When a C atom (bonded to H, 2 C and Zr; one of 5 alike) of intact adsorbed ZrCp(NMe2)3 on clean (-111) face of HfO2 in the monoclinic phase (coverage 0.76 per nm²) is calculated with PBEsol ΔSCF on r2SCAN+rVV10 geometries (remark: its lab check passed, but had no case like this), the C 1s BE (vs. E_vac of the adsorbate-free surface, one-point calibration to experiment) is 289.83 eV.